Computed values

Calculations on an O atom (neighbours Zn at 1.96 Å (which has 5 O), Zn at 2.01 Å (4 O), Zn at 2.09 Å (4 O), In at 2.13 Å (5 O)) in InGaZnO4 quenched into the amorphous state at 3 K ps⁻¹ (pristine structure from quench run 7, 1 eV line broadening, absolute energy scale set by the measured peak of ZnO) with r2SCAN with half a core hole (remark: not checked against measurements; a learned potential made the glass) yield an O K-edge absorption cross section at the 1st of 4 peaks of 1.33 Mb, an O K-edge XANES peak height (absolute cross section, 2nd of 4 peaks) of 1.06 Mb, a σ_peak (O K-edge XAS, peak 3 of 4) of 0.75 Mb and an O K-edge NEXAFS peak height (absolute cross section, 4th of 4 peaks) of 0.43 Mb. Calculations on an O atom (neighbours Ga at 1.80 Å (which has 4 O), Ga at 1.86 Å (4 O), In at 2.50 Å (6 O)) in amorphous In-Ga-Zn oxide (In:Ga:Zn = 1:4:1) (defect-free, quenched sample 1, 1 eV broadening, energy scale calibrated to ZnO's measured peak) with LAK with a full core hole on r2SCAN geometries (remark: not checked against measurements; a learned potential made the glass) yield an O K-edge absorption cross section at the 1st of 4 peaks of 1.04 Mb, an O K-edge XANES peak height (absolute cross section, 2nd of 4 peaks) of 0.98 Mb, a σ_peak (O K-edge XAS, peak 3 of 4) of 0.44 Mb and an O K-edge NEXAFS peak height (absolute cross section, 4th of 4 peaks) of 0.35 Mb. With LAK with a full core hole on r2SCAN geometries, we obtain for an O atom (neighbours Zn at 1.96 Å (which has 4 O), In at 2.11 Å (5 O), In at 2.19 Å (6 O), In at 2.22 Å (6 O)) in a-In-Zn-O (cation ratio In:Zn = 5:1) (pristine structure from quench run 3, 1 eV line broadening, absolute energy scale set by the measured peak of ZnO) (remark: not checked against measurements; a learned potential made the glass) an O K-edge absorption cross section at the 1st of 2 peaks of 1.11 Mb and an O K-edge XANES peak height (absolute cross section, 2nd of 2 peaks) of 0.68 Mb. With LAK with a full core hole on r2SCAN geometries, we obtain for an O atom (neighbours Zn at 1.92 Å (which has 4 O), Zn at 1.94 Å (4 O), Zn at 1.97 Å (5 O), Zn at 1.98 Å (4 O)) in a-InGaZnO (In:Ga:Zn = 2:1:3) (pristine structure from quench run 7, 1 eV line broadening, absolute energy scale set by the measured peak of ZnO) (remark: not checked against measurements; a learned potential made the glass) an O K-edge absorption cross section at the 1st of 3 peaks of 0.70 Mb, an O K-edge XANES peak height (absolute cross section, 2nd of 3 peaks) of 0.92 Mb and a σ_peak (O K-edge XAS, peak 3 of 3) of 0.82 Mb. Calculations on an O atom (neighbours Ga at 1.96 Å (which has 4 O), Ga at 2.02 Å (5 O), In at 2.19 Å (6 O), In at 2.35 Å (6 O)) in amorphous In-Ga-Zn oxide (In:Ga:Zn = 2:3:1) (defect-free, quenched sample 3, 1 eV broadening, energy scale calibrated to ZnO's measured peak) with r2SCAN with a full core hole (remark: not checked against measurements; a learned potential made the glass) yield an O K-edge absorption cross section at the 1st of 2 peaks of 1.37 Mb and an O K-edge XANES peak height (absolute cross section, 2nd of 2 peaks) of 0.83 Mb. With r2SCAN with half a core hole, we obtain for an O atom (neighbours Ga at 1.83 Å (which has 4 O), Zn at 1.89 Å (3 O), Zn at 2.06 Å (4 O); 3.32 Å from the defect) at an O vacancy (charge 0; the missing O was bonded to 2 Ga and 1 Zn; nearest metals Ga at 1.2 Å, Ga at 1.5 Å, Zn at 2.7 Å, Ga at 3.5 Å and Zn at 3.6 Å) in amorphous Ga-Zn oxide (Ga:Zn = 2:1) (1 eV broadening, energy scale calibrated to ZnO's measured peak) (remark: not checked against measurements; a learned potential made the glass; includes a lasting rearrangement of the glass) an O K-edge absorption cross section at the 1st of 4 peaks of 0.88 Mb, an O K-edge XANES peak height (absolute cross section, 2nd of 4 peaks) of 0.93 Mb, a σ_peak (O K-edge XAS, peak 3 of 4) of 1.15 Mb and an O K-edge NEXAFS peak height (absolute cross section, 4th of 4 peaks) of 0.51 Mb. Calculations on an O atom (neighbours Ga at 1.87 Å (which has 4 O), Ga at 1.93 Å (4 O), In at 2.13 Å (6 O); 1.46 Å from the defect) at an O vacancy (charge +2; the missing O was bonded to 1 In and 2 Ga; nearest metals Ga at 1.7 Å, In at 2.4 Å, Ga at 2.9 Å, Ga at 3.0 Å and In at 3.4 Å) in a-InGaZnO (In:Ga:Zn = 3:2:1) (broadened by 1 eV, energy scale aligned to the experimental peak of ZnO) with r2SCAN with a full core hole (remark: not checked against measurements; a learned potential made the glass; includes a lasting rearrangement of the glass) yield an O K-edge absorption cross section at the 1st of 2 peaks of 1.41 Mb and an O K-edge XANES peak height (absolute cross section, 2nd of 2 peaks) of 0.84 Mb. With r2SCAN with a full core hole, we obtain for an O atom (neighbours Ga at 1.87 Å (which has 4 O), In at 2.13 Å (6 O), In at 2.35 Å (6 O), In at 2.43 Å (5 O)) in a-InGaZnO (In:Ga:Zn = 5:1:6) (pristine structure from quench run 7, 1 eV line broadening, absolute energy scale set by the measured peak of ZnO) (remark: not checked against measurements; a learned potential made the glass) an O K-edge absorption cross section at the 1st of 3 peaks of 0.87 Mb, an O K-edge XANES peak height (absolute cross section, 2nd of 3 peaks) of 0.68 Mb and a σ_peak (O K-edge XAS, peak 3 of 3) of 0.93 Mb. Calculations on an O atom (of a hydroxyl; neighbours In at 2.12 Å (which has 6 O), In at 2.17 Å (6 O), In at 2.34 Å (6 O); H at 0.998 Å; 1.0 Å from the defect) at interstitial H (charge +1; as a hydroxyl; nearest metals In at 2.4 Å, In at 2.4 Å, In at 2.7 Å, Ga at 2.7 Å and Ga at 2.9 Å) in a-In-Ga-O (cation ratio In:Ga = 2:1) (broadened by 1 eV, energy scale aligned to the experimental peak of ZnO) with LAK with a full core hole on r2SCAN geometries (remark: not checked against measurements; a learned potential made the glass) yield an O K-edge absorption cross section at the 1st of 4 peaks of 0.76 Mb, an O K-edge XANES peak height (absolute cross section, 2nd of 4 peaks) of 1.16 Mb, a σ_peak (O K-edge XAS, peak 3 of 4) of 1.12 Mb and an O K-edge NEXAFS peak height (absolute cross section, 4th of 4 peaks) of 0.42 Mb.